Computed values

MACE-MPA-0 (machine-learned potential) gives tetragonal BaSrBi3Sb3 in P-4m2, #115 a highest Gamma-point phonon wavenumber of the calculated cell of 113.4 cm^-1.

DFT (r2SCAN) gives tetragonal Rb2SnClI5 in I4mm, #107 a highest Gamma-point phonon wavenumber of the calculated cell of 266.4 cm^-1.